Computed values

DFT-PBEsol run on MnBr2, free-standing 2D crystal (remark: not the ground state) finished: conduction band minimum below the vacuum level = 4.46 eV
rev-vdW-DF2 run on VSnS2Se2 in P3m1, trigonal, +0.8% biaxial strain in the (0001) plane finished: density of electronic states g(E) within roughly 0.2 eV on either side of the Fermi level = 0.465 states/eV per atom, electron spin polarization in an energy window around E_F = 77.58 %, largest on-site spin moment = 1.200 μB, strain energy E_s = 1.171 meV/atom, average in-plane stress (tensile positive) = 0.963 GPa
revPBE run on TiReS4 in P-6m2, hexagonal, at 2 GPa finished: density of electronic states g(E) within roughly 0.2 eV on either side of the Fermi level = 0.724 states/eV per atom
r2SCAN+D3(BJ) run on AlBNSb in R3m, rhombohedral finished: density of electronic states g(E) within roughly 0.2 eV on either side of the Fermi level = 0.122 states/eV per atom
SevenNet-0 (machine-learned potential) run on Ag3Zn3AlSn in Pm, monoclinic finished: shear modulus (VRH average) = 10.96 GPa, E_Hill = 31.15 GPa, Poisson's ratio (Voigt–Reuss–Hill average) = 0.421, polycrystalline P-wave velocity = 3.260 km/s, v_t (polycrystal) = 1.203 km/s, Debye temperature from elastic constants = 154.5 K
DFT-PBE run on AgCrTe2 in R3m, rhombohedral (remark: without LO-TO splitting) finished: maximum zone-center phonon frequency (no LO-TO splitting) = 218 cm^-1
DFT-PBEsol run on Ru3NiSi8 in Cmmm, orthorhombic (remark: doubtful) finished: unit-cell edge length a = 7.935 Å, unit-cell parameter b = 11.31 Å, lattice parameter c = 3.836 Å
BLYP run on Sn3Ge3N8 in Pm, monoclinic, +2.25% biaxial strain in the (001) plane finished: electron band mass = 0.15 m₀